We ran r2SCAN on r2SCAN+rVV10 geometries on one H2 molecule in amorphous LaAlO3 (at one cell's bottleneck, centred 1.73 Å from the nearest atom of the undisturbed glass, closest contact H to O 1.53 Å) (remark: not checked against measurements; a learned potential made the glass; bonds of the glass change; for the intact gas, which may also react with the glass; the gas reacts beyond the saddle) and found that its barrier to permeation (highest point of the easiest path through the glass, relative to the free gas) is 1.43 eV and its barrier to diffusion (highest point of the easiest path through the glass, relative to the lowest site) is 1.21 eV.

We ran PBE0-D3(BJ) on r2SCAN+rVV10 geometries on one H2 molecule in GeO₂ with an amorphous structure (at one cell's bottleneck, in a ring of 11 Ge and 11 O atoms, centred 2.15 Å from the nearest atom of the undisturbed glass, closest contact H to O 2.08 Å) (remark: not checked against measurements; a learned potential made the glass) and found that its barrier to permeation (highest point of the easiest path through the glass, relative to the free gas) is 0.52 eV and its barrier to diffusion (highest point of the easiest path through the glass, relative to the lowest site) is 0.64 eV.

When one Xe atom in amorphous H₁₂Si₁₀₈ (a-Si:H, 10 at.% H) (at one cell's bottleneck, in a ring of 16 Si atoms, centred 1.33 Å from the nearest atom of the undisturbed glass, closest contact Xe to H 2.43 Å) is calculated with rev-vdW-DF2 on r2SCAN+rVV10 geometries (remark: not checked against measurements; a learned potential made the glass), the barrier to permeation (highest point of the easiest path through the glass, relative to the free gas) is 2.98 eV and the barrier to diffusion (highest point of the easiest path through the glass, relative to the lowest site) is 2.42 eV.

When one H2 molecule in Hf₂Si₂O₅N₂ with an amorphous structure (at one supercell's bottleneck, with a closest H–O contact of 1.83 Å and its centre 1.77 Å from the nearest atom of the empty host) is calculated with PBE0-D3(BJ) on r2SCAN+rVV10 geometries (remark: not checked against measurements; a learned potential made the glass; bonds of the glass change; what the saddle joins is unconfirmed; the barrier is only a lower bound for its path), the barrier to permeation (highest point of the easiest path through the glass, relative to the free gas) is 1.75 eV and the barrier to diffusion (highest point of the easiest path through the glass, relative to the lowest site) is 1.75 eV.